Computed values

- ZnLaCoAl₂ (space group P4/mmm, #123): r²SCAN enthalpy of formation -0.37 eV per atom
- Hg₄SSe₂Te (space group R3m, #160): GGA-PBEsol mean atomic volume 29.3 Å3/atom
- Ca₄Se₃Te (space group I4/mmm, #139): HSE theoretical E_gap 2.80 eV
- CsRbK₂Au₂Sb₂ (space group Pm, #6): GGA-PBEsol (remark: doubtful) mean electronic dielectric constant ε_∞ 7.699, polarization-averaged long-wavelength refractive index 2.775
- FeGa2Se4 (space group P-42m): r²SCAN (remark: not the ground state; doubtful: the gap is so narrow that the bands may be crossed or inverted) theoretical E_gap 0.13 eV
- Cd₃ZnSeTe₃ (space group R3m, #160), under biaxial strain of -0.75% in the (101̄0) plane: r²SCAN strain energy E_s 0.800 meV per atom, mean in-plane stress σ_∥ (positive = tensile) -0.537 GPa
- Al₂AsSb (space group P4̄m2, #115), +2.4% (001) biaxial strain, out-of-plane dimension fixed: SCAN+rVV10 strain energy E_s 12.99 meV per atom, mean in-plane stress σ_∥ (positive = tensile) 3.220 GPa
- wolframite-type ScTaO₄, +2% [100] uniaxial strain: LDA (VWN) theoretical smallest direct gap 4.043 eV
- Ca₃Ru₂Au (space group P4/mmm, #123): LDA (remark: doubtful) net magnetic moment μ 0.31 Bohr magnetons per atom
- GeSi₂ (space group C2/m, #12): r²SCAN theoretical E_gap 0.74 eV
- Ti₄W₅ (space group P3̄m1, #164): rMS-RPBEl mean atomic volume 16.0 Å3/atom
- MgGa (space group Cmmm, #65): HSE12 theoretical E_gap 0.00 eV